Computed values

| Formula | Case | Theory | Result |
|---|---|---|---|
| gas-phase protonolysis TS for SiH2I2 + CH3SH → SiH2ISCH3 + HI | singlet pathway | ωB97X-D3(BJ) | r(Si–I) for the bond being broken 3.05 Å; Si–I Mayer BO (bond being broken) 0.45; r(H–S) for the bond being broken 1.43 Å; H–S Mayer BO (bond being broken) 0.72; bond-forming Si···S distance 2.22 Å; Mayer bond order of the developing silicon–sulfur bond 0.87 |
| reactant-side complex (gas-phase ligand exchange, CuI + SiH2Cl2 → CuH + SiHCl2I) | multiplicity: singlet | ωB97X-D3(BJ) | d(Si–I) for the bond formed by the reaction 4.47 Å; Mayer bond order of the Si–I bond formed in the reaction 0.02 |
| gas-phase proton-transfer reaction SiHCl2I + HI → SiCl2I2 + H2 | - | ωB97X-D3(BJ) | r_Si–I (new bond in product 1) 2.39 Å; Mayer bond order between the newly bonded Si and I atoms in the first product 1.23; q_Hirshfeld(Si) in product 1 0.24 e; distance between the two newly bonded H atoms in the second product 0.76 Å; Mayer bond index for the second product's new H-H bond 1.00 |
| gas-phase proton-transfer reaction SiH2I2 + CH3C(O)OH → SiH2IOC(CH3)(O) + HI | - | ωB97X-D3(BJ) | length of the first reactant's silicon–iodine bond undergoing reaction 2.41 Å; MBO(Si–I) for the reacting bond in the first reactant 1.18; Si partial charge in the first reactant (Hirshfeld scheme) 0.24 e; R_H–O (reacting bond in reactant 2) 0.97 Å; H–O Mayer bond order in the second reactant (reacting bond) 0.95 |